Computed values

1. PtNiAl2 in Fm-3m, cubic, (110)-oriented surface, t_film = 8.4 Å: r2SCAN theoretical electronic band gap 0.0 eV
2. Al2O3 in C2/c, (010) surface, 5.7 Å film: PBEsol theoretical electronic band gap 3.3 eV; vs experimental value: bulk Al2O3 (phase not stated): band gap = 9.1 eV (single crystal, from linear temperature dependence to 0 K, VUV reflectance)
3. IrCo3Ni in R3m, rhombohedral, (11-20)-oriented surface, t_film = 3.8 Å: r2SCAN theoretical electronic band gap 0.0 eV
4. ordered Mg0.25Cd0.25Zn0.5Se0.5S0.5 in Cm, monoclinic: GW (G0W0@PBEsol) theoretical electronic band gap 2.2 eV
5. Fe2Co3 in R-3m, rhombohedral: PBEsol theoretical electronic band gap 0.0 eV
6. Ru3Al2B2 in Cmmm, orthorhombic: HSE06 theoretical electronic band gap 0.0 eV
7. CsRbSnBr6 in F-43m, cubic: PBE0@PBE theoretical electronic band gap 3.1 eV
8. PdSnS4 in P-1: GLLB-SC theoretical electronic band gap 0.9 eV
9. WVO4 in Pmn21: HSE12s theoretical electronic band gap 0.0 eV
10. SrYAuSe3 in P21/m, monoclinic: HSE06 theoretical electronic band gap 1.2 eV
11. Hf4Zr2FeAs2 in Amm2, orthorhombic: PBEsol+DMFT theoretical electronic band gap 0.0 eV
12. CoNi2InSb in P-6m2, hexagonal: r2SCAN+rVV10 theoretical electronic band gap 0.0 eV